Calculated properties

According to r2SCAN+SOC, ZnAl2Se2S2 [#5] has a SOC-induced valence-band spin splitting of 8 meV, a valence-band spin-splitting coefficient α of 0.08 eV Å, a conduction-electron spin splitting of 0.00 meV and a spin-splitting strength α in the conduction band of 0.05 eV Å.
According to r2SCAN+SOC, C16H12F4N2 [P21/c] has a SOC-induced valence-band spin splitting of 0.00 meV, a valence-band spin-splitting coefficient α of 0.00 eV Å, a conduction-electron spin splitting of 0.00 meV and a spin-splitting strength α in the conduction band of 0.00 eV Å.
At the r2SCAN+SOC level, Sr2HgI4 [R-3m] shows a SOC-induced valence-band spin splitting of 0.00 meV, a valence-band spin-splitting coefficient α of 0.00 eV Å, a conduction-electron spin splitting of 0.00 meV and a spin-splitting strength α in the conduction band of 0.00 eV Å.
At the r2SCAN+SOC level, NaTlTiO3 [#15] shows a SOC-induced valence-band spin splitting of 0.00 meV, a valence-band spin-splitting coefficient α of 0.00 eV Å, a conduction-electron spin splitting of 0.00 meV and a spin-splitting strength α in the conduction band of 0.00 eV Å.
At the r2SCAN+SOC level, Al5Sb3Te3 [#25] shows a SOC-induced valence-band spin splitting of 3 meV, a valence-band spin-splitting coefficient α of 0.11 eV Å, a conduction-electron spin splitting of 5 meV and a spin-splitting strength α in the conduction band of 0.37 eV Å.
At the r2SCAN+SOC level, CuPaSn2S5 [Cmc21] shows a SOC-induced valence-band spin splitting of 0.00 meV, a conduction-electron spin splitting of 14 meV and a spin-splitting strength α in the conduction band of 0.12 eV Å.
According to r2SCAN+SOC, C14H10O4S2 [C2/c] has a SOC-induced valence-band spin splitting of 0.00 meV, a valence-band spin-splitting coefficient α of 0.00 eV Å, a conduction-electron spin splitting of 0.00 meV and a spin-splitting strength α in the conduction band of 0.00 eV Å.
According to r2SCAN+SOC, Ba2YGaS5 [#2] has a SOC-induced valence-band spin splitting of 0.00 meV, a valence-band spin-splitting coefficient α of 0.00 eV Å, a conduction-electron spin splitting of 0.00 meV and a spin-splitting strength α in the conduction band of 0.00 eV Å.
According to r2SCAN+SOC, Cs2RhBr5 [I4mm] has a SOC-induced valence-band spin splitting of 39 meV, a valence-band spin-splitting coefficient α of 0.21 eV Å, a conduction-electron spin splitting of 0.00 meV and a spin-splitting strength α in the conduction band of 0.08 eV Å.
At the r2SCAN+SOC level, Ba2AgScO4 [P4/mmm] shows a SOC-induced valence-band spin splitting of 0.00 meV, a valence-band spin-splitting coefficient α of 0.00 eV Å, a conduction-electron spin splitting of 0.00 meV and a spin-splitting strength α in the conduction band of 0.00 eV Å.
According to r2SCAN+SOC, tetragonal CsPbBr3 has a SOC-induced valence-band spin splitting of 0.00 meV, a valence-band spin-splitting coefficient α of 0.00 eV Å, a conduction-electron spin splitting of 0.00 meV and a spin-splitting strength α in the conduction band of 0.00 eV Å.
According to r2SCAN+SOC, C16H12O2S [P-1] has a SOC-induced valence-band spin splitting of 0.00 meV, a valence-band spin-splitting coefficient α of 0.00 eV Å, a conduction-electron spin splitting of 0.00 meV and a spin-splitting strength α in the conduction band of 0.00 eV Å.
At the r2SCAN+SOC level, AgBiO(SeO4) [#15] shows a SOC-induced valence-band spin splitting of 0.00 meV, a valence-band spin-splitting coefficient α of 0.00 eV Å, a conduction-electron spin splitting of 0.00 meV and a spin-splitting strength α in the conduction band of 0.00 eV Å.
At the r2SCAN+SOC level, SrZnBe2F8 [C2/m] shows a SOC-induced valence-band spin splitting of 0.00 meV, a valence-band spin-splitting coefficient α of 0.00 eV Å, a conduction-electron spin splitting of 0.00 meV and a spin-splitting strength α in the conduction band of 0.00 eV Å.
At the r2SCAN+SOC level, C7H2Cl3N [#14] shows a SOC-induced valence-band spin splitting of 0.00 meV, a valence-band spin-splitting coefficient α of 0.00 eV Å, a conduction-electron spin splitting of 0.00 meV and a spin-splitting strength α in the conduction band of 0.00 eV Å.
At the r2SCAN+SOC level, C15H11N3O4S [#4] shows a SOC-induced valence-band spin splitting of 0.00 meV and a conduction-electron spin splitting of 0.00 meV.